Compound  Functional  Remark  Result
P31c Ge3N4(10-10) on F-43m InP(110)  r²SCAN+rVV10  -  work of separation 1.65 J/m²; shortest distance across 1.72 Å; interface dipole -0.538 eV
Cu(100) [Fm-3m] deposited on RuS₂(100) [Pa-3]  r²SCAN+rVV10  this method failed a lab check: work of separation  work of separation 2.01 J/m²
TeO₃(01-12) [R-3c] deposited on FeP₂(010) [Pnnm]  r²SCAN+rVV10  -  work of separation 4.49 J/m²; shortest distance across 1.50 Å; interface dipole 3.25 eV
R3c BiAlO3(11-20) on Pm-3m CsHgF3(110)  r²SCAN+rVV10  -  work of separation 1.26 J/m²; shortest distance across 1.75 Å; interface dipole 0.644 eV
Ta₂N(10-10) [P-31m] deposited on W(100) [Pm-3n]  r²SCAN+rVV10  -  work of separation 5.77 J/m²; shortest distance across 2.08 Å; contact potential -0.188 eV
Ru(0001) deposited on Sr-terminated SrHfO₃(101)  r²SCAN+rVV10  this method failed a lab check: a work of adhesion's change between two substrates  work of separation 1.03 J/m²; work of adhesion (at most twice the metal's surface energy) 1.03 J/m²; contact angle 133 degrees
Bi₂Te₂Se(0001) [R-3m] deposited on BaMg₂Bi₂(0001) [P-3m1]  r²SCAN+rVV10  -  work of separation 0.393 J/m²; shortest distance across 3.07 Å; interface dipole 0.0814 eV
MoS₂(0001) [P6₃/mmc] deposited on Sr₃P₂O₈(0001) [R-3m]  r²SCAN+rVV10  -  work of separation 0.370 J/m²; shortest distance across 3.32 Å; interface dipole 0.437 eV